Computed values

the reaction CH3OH* → CH3O* + H* on Rh(111) precovered with 2.5 Me-amd per nm² (1.57 nm² cell, Me-amd: N,N'-dimethylacetamidinate) was studied in harmonic transition-state theory on optB88-vdW//rev-vdW-DF2 (remark: the same calculation in rev-vdW-DF2 missed its lab check on clean surfaces' barriers; any barrier to entering the layer is left out), where its log10 of the reaction probability per collision from the gas (300 °C, if the layer doesn't block it) equals -2.3.